GGA-PBEsol run on clean Si(001)-2×1, band of the C-Si stretch of SiH3 bonded to C (mixed with the skeletal bend at C bonded to four Si; one mode per cell) at the reacting site after the step SiH4(g) → SiH3* + H* (at the two atoms of one dimer (bare Si and bare C)), 2.4 nm² cell (remark: not checked against measurements; another conformer than in r2SCAN+rVV10; the product may have lower forms; rough, from few k-points) finished: in-plane infrared intensity Ix + Iy per cell = 170 km/mol
r2SCAN+rVV10 run on amorphous SiO2 with 4.1 OH/nm², band of the Si-O stretch of O bonded to Mo and Si (mixed with the Si-O stretch of OH bonded to Si; 2 modes per cell) at the reacting site after the step O-H* + (O)2MoCl3* → (O)3MoCl2* + HCl (earlier: MoCl5 binds at O-H and loses Cl as HCl, then the grafted group loses Cl as HCl to another O-H), supercell cross-section 1.5 nm² (remark: not checked against measurements; one small patch, and a learned potential made the glass; the product may have lower forms) finished: surface-normal component of the infrared intensity per cell = 24 km/mol
GGA-PBEsol run on amorphous InGaZnO4 with 6.9 OH/nm², band of the antisymmetric deformation of CH3 bonded to N (4 modes per cell) at the reacting site before the step O-H* + O-SiMe2(NMe2)* → (O)2SiMe2* + HNMe2 (earlier: SiMe2(NMe2)2 binds at O-H and loses NMe2 as HNMe2), supercell cross-section 1.2 nm² (remark: not checked against measurements; one small patch, and a learned potential made the glass) finished: surface-normal component of the infrared intensity per cell = 4.7 km/mol
r2SCAN+rVV10 run on β-Si3N4(0001) with 6.0 NH2 and 6.0 NH per nm², band of the Mo-N stretch of N bonded to two C and Mo (mixed with the skeletal bend at Mo bonded to four N; the higher in wavenumber of 2 such; one mode per cell) at the reacting site after the step N-H* + Mo(NtBu)2(NMe2)2 → N-Mo(NtBu)2(NMe2)* + HNMe2, 1.5 nm² cell (remark: not checked against measurements; the product may have lower forms) finished: surface-normal component of the infrared intensity per cell = 0.1 km/mol